DFT results

PBE predicts that a neutral Li vacancy in ferroelectric LiTaO$_3$ [R3c] (cell size N$_{atoms}$ = 40) has a mean radial shift ⟨Δr⟩ of the defect's first neighbours (negative if inward) of 0.111 Å and a largest displacement magnitude among host-lattice atoms of 0.147 Å.
PBE predicts that a neutral single vacancy in trigonal Te (cell size N$_{atoms}$ = 27) has a mean radial shift ⟨Δr⟩ of the defect's first neighbours (negative if inward) of -0.331 Å and a largest displacement magnitude among host-lattice atoms of 0.389 Å.